Calculated properties

At the HSE06 on r2SCAN geometries level, an O atom (bonded to 1 In and 2 Ga; 2.85 Å from the defect) at an O vacancy (charge 0; the missing O was bonded to 2 In and 1 Ga; nearest metals Ga at 1.6 Å, In at 1.8 Å, In at 2.4 Å, Ga at 3.4 Å and In at 3.6 Å) in low-density amorphous InGaZnO<sub>4</sub> (4.75 g/cm³) (remark: such values missed their lab check; a learned potential made the glass) shows a nuclear quadrupole coupling constant C_Q of ¹⁷O of 5.38 MHz.
At the LAK on r2SCAN geometries level, an O atom (bonded to 1 In, 1 Ga and 1 Zn; 3.86 Å from the defect) at an O vacancy holding one H (charge +1; as H on metal; the missing O was bonded to 1 In, 1 Ga and 1 Zn; nearest metals Ga at 1.6 Å, In at 2.1 Å, Zn at 2.4 Å, Zn at 3.2 Å and Zn at 3.3 Å) in amorphous In-Ga-Zn oxide (In:Ga:Zn = 1:1:2) (remark: such values missed their lab check; a learned potential made the glass) shows a nuclear quadrupole coupling constant C_Q of ¹⁷O of 3.86 MHz.
At the r2SCAN level, an O atom (bonded to 4 In; 2.72 Å from the defect) at interstitial H (charge -1; as a hydroxyl; nearest metals Zn at 2.4 Å, In at 2.6 Å, In at 2.8 Å, In at 2.9 Å and In at 3.1 Å) in a-InGaZnO (In:Ga:Zn = 5:1:6) (remark: such values missed their lab check; a learned potential made the glass; metals trap two of the electrons, and in HSE06 such forms are almost never as stable as charge +1; includes a lasting rearrangement of the glass) shows a nuclear quadrupole coupling constant C_Q of ¹⁷O of 2.70 MHz and an asymmetry parameter of the nuclear quadrupole interaction of 0.84.
At the LAK on r2SCAN geometries level, an O atom (bonded to 5 In at 2.18 to 2.44 Å) in a-InGaZnO (In:Ga:Zn = 2:2:1) (pristine, quenched model 2) (remark: such values missed their lab check; a learned potential made the glass) shows a nuclear quadrupole coupling constant C_Q of ¹⁷O of 2.12 MHz.